First-principles data

hydroxylated hexagonal La2O3(0001) (10.0 OH/nm²), Hf atom (in C6H16HfN2; bonded to 2 N, and to 3 O of the surface) of the adsorbed product of the step O-H* + O-Hf(NEtMe)3* → (O)2Hf(NEtMe)2* + HNEtMe (earlier: Hf(NEtMe)4 binds at O-H and loses NEtMe as HNEtMe), coverage = 0.83/nm2; r²SCAN+rVV10 (remark: one of several forms of this termination; the surface is metastable, as it has a lower form; the product may have lower forms); shortest bond length Hf-N: 2.11 Å; longest bond length Hf-N: 2.17 Å; shortest bond length Hf-O (to the surface): 1.93 Å; longest bond length Hf-O (to the surface): 2.23 Å; height above the adsorbate-free surface's top heavy atom: 1.0 Å
hydroxylated monoclinic HfO2(-111), with 2.3 terminal OH and 2.3 bridging OH per nm², Hf atom (in C9H17HfN2; bonded to 2 N and 5 C, and to 2 O of the surface) of the adsorbed product of the step O-H* + HfCp(NMe2)3 → O-Hf(C5H5)(NMe2)2* + HNMe2, coverage 0.76 per nm²; r²SCAN+rVV10 (remark: the product may have lower forms); shortest bond length Hf-N: 2.21 Å; longest bond length Hf-N: 2.24 Å; shortest bond length Hf-C: 2.57 Å; longest bond length Hf-C: 2.61 Å; shortest bond length Hf-O (to the surface): 1.94 Å; longest bond length Hf-O (to the surface): 2.20 Å
bare, distorted (100) surface of cubic TaN, Hf atom (bonded to 3 N and 5 C, and to N of the surface) of intact adsorbed HfCp(NMe2)3, coverage = 0.65/nm2; r²SCAN+rVV10 (remark: the thin slab distorts; the surface is metastable, as it has a lower form; a bond of the surface opens); shortest bond length Hf-N: 2.23 Å; longest bond length Hf-N: 2.40 Å; shortest bond length Hf-C: 2.58 Å; longest bond length Hf-C: 2.70 Å; bond length Hf-N (to the surface): 2.06 Å; height above the adsorbate-free surface's top heavy atom: 2.1 Å
unfunctionalized (10-10) face of ZnO in the wurtzite structure, Hf atom (in C4H12HfN2; bonded to 2 N, and to 3 O of the surface) of the adsorbed product of the step Hf(NMe2)3* → Hf(NMe2)2* + NMe2* (earlier: Hf(NMe2)4 dissociates at its bond to NMe2), coverage = 0.75/nm2; r²SCAN+rVV10 (remark: the product may have lower forms); shortest bond length Hf-N: 2.31 Å; longest bond length Hf-N: 2.32 Å; shortest bond length Hf-O (to the surface): 1.92 Å; longest bond length Hf-O (to the surface): 2.04 Å; height above the adsorbate-free surface's top heavy atom: 0.2 Å
gaseous (cyclopentadienyl)tris(dimethylamido)hafnium (HfCp(NMe2)3), Hf atom (bonded to 3 N and 5 C), free molecule; r²SCAN+rVV10; shortest bond length Hf-N: 2.04 Å; longest bond length Hf-N: 2.05 Å; shortest bond length Hf-C: 2.51 Å; longest bond length Hf-C: 2.56 Å
OH-terminated amorphous SiO2 (4.1 OH nm⁻²), Hf atom (in C12H33HfN4; bonded to 4 N, and to 2 O of the surface) of reacted Hf(NEtMe)4 (turned into C12H33HfN4 (with H from the slab, on O)), coverage = 0.69/nm2; r²SCAN+rVV10 (remark: one small patch, and a learned potential made the glass; the surface is metastable, as it has a lower form; other products may be lower); shortest bond length Hf-N: 2.04 Å; longest bond length Hf-N: 2.50 Å; shortest bond length Hf-O (to the surface): 2.22 Å; longest bond length Hf-O (to the surface): 2.47 Å; height above the adsorbate-free surface's top heavy atom: 1.2 Å
Si0.5Ge0.5(100)-(2×1):H with one H per dimer atom, Hf atom (in C9H24HfN3; bonded to 3 N, and to Si of the surface) of the adsorbed product of the step Si-H* + Hf(NEtMe)4 → Si-Hf(NEtMe)3* + HNEtMe, coverage = 0.82/nm2; r²SCAN+rVV10 (remark: one random arrangement of the alloy; the product may have lower forms); shortest bond length Hf-N: 2.00 Å; longest bond length Hf-N: 2.01 Å; bond length Hf-Si (to the surface): 2.78 Å; height above the adsorbate-free surface's top heavy atom: 2.8 Å
bare β-Si3N4(0001), Hf atom (in C9H24HfN3; bonded to 3 N, H and 2 C, and to N of the surface) of the adsorbed product of the step Hf(NEtMe)4 → Hf(NEtMe)3* + NEtMe*, coverage 0.67 per nm²; r²SCAN+rVV10 (remark: the surface is metastable, as it has a lower form; the product may have lower forms); shortest bond length Hf-N: 2.02 Å; longest bond length Hf-N: 2.28 Å; bond length Hf-H: 2.24 Å; shortest bond length Hf-C: 2.39 Å; longest bond length Hf-C: 2.57 Å; bond length Hf-N (to the surface): 1.98 Å
hydroxylated α-Al2O3(0001) slab carrying 15.3 bridging OH groups per square nanometer of surface, Hf atom (in C12H30HfN3; bonded to 3 N, and to 3 O of the surface) of the adsorbed product of the step O-H* + Hf(NEt2)4 → O-Hf(NEt2)3* + HNEt2, coverage = 0.73/nm2; r²SCAN+rVV10 (remark: the product may have lower forms); shortest bond length Hf-N: 2.07 Å; longest bond length Hf-N: 2.14 Å; shortest bond length Hf-O (to the surface): 2.05 Å; longest bond length Hf-O (to the surface): 2.41 Å; height above the adsorbate-free surface's top heavy atom: 1.8 Å
bare CoSi2(111), ending in a Si-Co-Si trilayer, Hf atom (bonded to 4 N, and to 3 Co of the surface) of intact adsorbed Hf(NEtMe)4, coverage 0.91 per nm²; r²SCAN+rVV10; shortest bond length Hf-N: 2.09 Å; longest bond length Hf-N: 2.31 Å; shortest bond length Hf-Co (to the surface): 3.23 Å; longest bond length Hf-Co (to the surface): 3.29 Å; height above the adsorbate-free surface's top heavy atom: 1.9 Å
pristine iridium (111) substrate, Hf atom (bonded to 4 N, and to 2 Ir of the surface) of intact adsorbed Hf(NMe2)4, coverage = 0.98/nm2; r²SCAN+rVV10; shortest bond length Hf-N: 2.05 Å; longest bond length Hf-N: 2.34 Å; bond length Hf-Ir (to the surface): 2.85 Å; height above the adsorbate-free surface's top heavy atom: 2.5 Å